Computed values

Q: What does r2SCAN+rVV10 give for RhSCl (P3m1)?
A: The mean Bader basin volume (Rh) is 13.8 Å³, the mean Bader basin volume (S) is 20.9 Å³ and the mean Bader basin volume (Cl) is 22.7 Å³.

Task: estimate the r2SCAN result for Sr2CaPd7B2 (R-3m).
Answer: resistivity times mean free path along worst axis 53.0 ×10⁻¹⁶ Ω m²

Task: estimate the r2SCAN result for MoPdP2 (No. 194).
Answer: plasma frequency 3.19 eV, rms Fermi velocity 4.89 ×10⁵ m/s, resistivity times mean free path 24.9 ×10⁻¹⁶ Ω m², lowest plasma frequency 2.99 eV, highest plasma frequency 3.56 eV and resistivity times mean free path along best axis 21.4 ×10⁻¹⁶ Ω m²

Task: estimate the r2SCAN result for CuGa2S4 (No. 111).
Answer: field gradient Vzz (Cu) 1.85 ×10²¹ V/m², field gradient's asymmetry (Cu) 0.00, quadrupole coupling size (Cu) 9.84 MHz, highest NQR line (Cu) 4.92 MHz, field gradient Vzz (Ga) -0.24 ×10²¹ V/m² and field gradient's asymmetry (Ga) 0.84

Task: estimate the r2SCAN result for Ga8Ge (No. 69).
Answer: unscreened plasma energy of free electrons 9.53 eV, least unscreened plasma energy over polarisations 9.03 eV, lowest plasmon 14.56 eV, plasmonic quality −ε1/ε2 at 633 nm 1.8, sunlight absorbed by an opaque piece 11 % and daylight through a 10 nm film 9 %

Task: estimate the r2SCAN result for BaRh2Si2 (No. 70).
Answer: volume 21 Å³ per atom

Q: What does r2SCAN give for YP2O7 (Pa-3)?
A: The log moment slope with log volume is 0.14 and the hydrostatic bulk modulus is 91.4 GPa.

Q: What does r2SCAN+rVV10 give for SnF4 (Ccce)?
A: The hole density of states mass is 12 m_e, the effective density of valence states at 300 K is 1.1e+21 per cm³ and the distance to the next valence band is 0.00 eV.

Task: estimate the r2SCAN result for Ti2MnPtSb2 (No. 160).
Answer: elastic constant (C11) 190 GPa, elastic constant (C12) 72.8 GPa, elastic constant (C13) 65.8 GPa, elastic constant (C33) 197 GPa, elastic constant (C44) 57.1 GPa and elastic constant (C14) -7.8 GPa

Q: What does HSE06 give for BaRu2O6 (P-31m)?
A: The theoretical band gap is 2.2 eV.

Q: What does r2SCAN give for V6AlP (No. 200)?
A: The interband ε2 (3 eV) is 24 and the interband ε2 (5 eV) is 11.

Q: What does r2SCAN+U give for Mn3Fe4V6O24 (No. 2)?
A: The gap slope with pressure is -16.0 meV/GPa, the theoretical gap slope with log volume is 1.56 eV, the theoretical least direct gap slope with log volume is 1.56 eV, the log moment slope with log volume is 0.09 and the hydrostatic bulk modulus is 97.5 GPa.